DFT results

## gas-phase ion-pair formation e⁻ + 4-ClC6H4NH2 → C6H6N⁺ (SMILES Nc1cc[c]cc1) + Cl⁻ + e⁻, parent molecule: 4-chloroaniline
CCSD(T)//ωB97X-D3(BJ) results
remark: not checked against measurements
thermochemical threshold at 0 K: 8.33 eV

## the gas-phase dissociative ionization e⁻ + ReO3Me → ReO2Me⁺ + O + 2 e⁻
PBE0-D3(BJ)//ωB97X-D3(BJ) results
remark: not checked against measurements
thermochemical threshold at 0 K: 15.38 eV

## gas-phase DI channel e⁻ + IrHCl2 → 2e⁻ + IrHCl⁺ + Cl
ωB97M-V//ωB97X-D3(BJ) results
remark: not checked against measurements
thermochemical threshold at 0 K: 12.76 eV

## the gas-phase ion-pair formation e⁻ + MoCl2I → MoCl2⁺ + I⁻ + e⁻
r²SCAN-D4//ωB97X-D3(BJ) results
remark: not checked against measurements
thermochemical threshold at 0 K: 8.24 eV